Computed values

[optB86b-vdW on r²SCAN geometries] RuSi (space group No. 221), rhodium diffusion via vacancies, on the Si sublattice, in a pair with one Si vacancy (remark: not checked against measurements; an upper bound; activation energies built on it missed their lab check): Em (3D) = 1.95 eV, E_saddle,max (solute hops) − E_min (solute–vacancy pair) = 1.70 eV
[optB86b-vdW on r²SCAN geometries] VN (space group No. 187), gallium diffusion via vacancies, substituting for V, as a complex with a vacant V site (remark: not checked against measurements; a structure wasn't relaxed in its final electronic state; activation energies built on it missed their lab check): migration barrier within the (001) plane = 2.64 eV, upper bound on the barrier to 3D long-range migration, Em = 3.01 eV, E_saddle,max (solute hops) − E_min (solute–vacancy pair) = 0.94 eV
[optB86b-vdW on r²SCAN geometries] Nb2N (space group No. 162), hafnium diffusion via vacancies, on the Nb sublattice, in a pair with one Nb vacancy (remark: not checked against measurements; activation energies built on it missed their lab check): migration barrier within the (001) plane = 3.09 eV, upper bound on the barrier to 3D long-range migration, Em = 3.63 eV, E_saddle,max (solute hops) − E_min (solute–vacancy pair) = 2.92 eV
[PBEsol] diffusion of the pair of substitutional Sn and a vacancy on Si sites in bulk MnP-type NiSi (remark: not checked against measurements): migration barrier Em = 1.53 eV
[PBEsol] diffusion of the pair of substitutional P and a vacancy on Cu sites along the Σ5 (310)[001] symmetric tilt grain boundary in θ-CuAl2 (remark: not checked against measurements; a path might leave an antisite behind; a lower path may exist): migration barrier along [1-30] = 2.45 eV, lowest-direction migration energy relative to bulk = 0.28 eV, migration barrier in the easiest direction minus the bulk's, plus the segregation energy = -0.36 eV
[optB86b-vdW on r²SCAN geometries] NbAl3 (space group No. 139), aluminum vacancy hopping, native-atom diffusion, not impurity diffusion (remark: not checked against measurements; activation energies built on it missed their lab check): migration barrier within the (001) plane = 0.84 eV, upper bound on the barrier to 3D long-range migration, Em = 1.13 eV
[r2SCAN] diffusion of the interstitial F along the coincidence interface of tetragonal WSi2(110) with Ti-terminated TiN(111), 4:9 coincidence cell, rotation angle 0.2°, TiN strained by 1.2% and 0.4% (remark: this method missed its lab check; an idealized interface): migration barrier along [-111] = 1.65 eV, Em in the plane, perpendicular to [-111] = 1.65 eV, lowest-direction migration energy relative to bulk = 1.33 eV, migration barrier in the easiest direction minus the bulk's, plus the segregation energy = -3.13 eV
[RPBE on r²SCAN geometries] ZrC (space group No. 225), magnesium interstitial migration (remark: not checked against measurements): Em (3D) = 1.40 eV, highest saddle-point energy along the Mg diffusion path relative to bulk Mg = 8.28 eV